First-principles data

crystal	space group	case	theory	remark	result
HfGeO4	Cmmm	-	DFT (LDA)	-	hole mass (harmonic mean over directions) 1.617 m_e; shear modulus (Hill average) 121.0 GPa; Young's modulus (Hill average) 311.8 GPa; Poisson's ratio (Hill average) 0.288; longitudinal speed of sound in a polycrystal 7.061 km/s
rhombohedral InAlO3	R3c	-	DFT-PBEsol	doubtful	hole mass (harmonic mean over directions) 2.521 m_e
BaHg2Si2Se7	Pc	+3% biaxial strain in the (001) plane, other dimensions held	DFT-PBEsol	doubtful	hole mass (harmonic mean over directions) 1.108 m_e
monoclinic SnPbSSe	Pm	uniaxially strained by -1.5% along [010]	rev-vdW-DF2	doubtful: the k-points may have missed a band edge, or a crossing of bands	hole mass (harmonic mean over directions) 0.492 m_e
cubic perovskite lead metastannate	-	-	GLLB-SC	-	hole mass (harmonic mean over directions) 1.095 m_e
HfSi4C5	P3m1	-	DFT (LDA)	-	hole mass (harmonic mean over directions) 0.730 m_e
ilmenite-type magnesium titanate	-	-	DFT-PBEsol	doubtful	hole mass (harmonic mean over directions) 2.181 m_e
orthorhombic NaCuH2S2	Pccm	(010) in-plane biaxial strain of +0.5%	DFT-r2SCAN	doubtful	hole mass (harmonic mean over directions) 1.666 m_e
monoclinic HfPtS4	P2/m	(100) in-plane biaxial strain of -0.75%	r2SCAN+D3(BJ)	-	hole mass (harmonic mean over directions) 0.656 m_e; energy relative to the unstrained cell 1.243 meV/atom; mean in-plane stress, positive in tension -1.227 GPa
orthorhombic Na2MgSe2	Ibam	[001] axis strained by +2.4%, remaining dimensions unchanged	LAK	doubtful	hole mass (harmonic mean over directions) 0.731 m_e
trigonal Na3LiS4	P-3m1	(0001) in-plane biaxial strain of +2.4%	DFT-PBE	-	hole mass (harmonic mean over directions) 1.186 m_e
Cd4Se2STe	Pmm2	-3% uniaxial strain along [100]	r2SCAN+D3(BJ)	-	hole mass (harmonic mean over directions) 0.498 m_e
Al2ScInN4	P2/m	-	DFT-PBEsol	doubtful	hole mass (harmonic mean over directions) 0.556 m_e
monoclinic Mg4SnZnO6	P2/m	under 6 GPa pressure	DFT-PBEsol	-	hole mass (harmonic mean over directions) 1.510 m_e
monoclinic GeSi3O8	C2	(001) in-plane biaxial strain of +2.4%	DFT-r2SCAN	-	hole mass (harmonic mean over directions) 2.318 m_e
orthorhombic GeSc2Se2Te2	Imm2	-	DFT-PBE	doubtful: the gap is so narrow that the bands may be inverted	hole mass (harmonic mean over directions) 0.248 m_e
Mo2S3Se	-	two-dimensional structure, biaxial strain ε∥ = +2%	DFT-PBE	-	hole mass (harmonic mean over directions) 2.180 m_e; energy relative to the unstrained cell 10.50 meV/atom; mean in-plane stress, positive in tension 2.875 N/m
orthorhombic tin monoxide	Cmc2_1	-	rev-vdW-DF2	-	hole mass (harmonic mean over directions) 0.883 m_e
Sn2SeTe	-	two-dimensional structure, biaxial strain ε∥ = +1%	DFT-PBEsol	doubtful	hole mass (harmonic mean over directions) 0.062 m_e
GeHf3O8	C2	+3.38% shear strain between [001] and [010]	DFT-PBEsol	doubtful	hole mass (harmonic mean over directions) 2.032 m_e
Na2TaNbO6	R3	-	DFT-r2SCAN	doubtful	hole mass (harmonic mean over directions) 2.529 m_e
trigonal InGa5Al2Te8	P3m1	-	r2SCAN+D3(BJ)	-	hole mass (harmonic mean over directions) 0.249 m_e
cubic ScPb2AsO6	Fm-3m	-	DFT-PBE	-	hole mass (harmonic mean over directions) 0.555 m_e
monoclinic Y4AlGaN6	Cm	-	DFT-r2SCAN	doubtful	hole mass (harmonic mean over directions) 2.676 m_e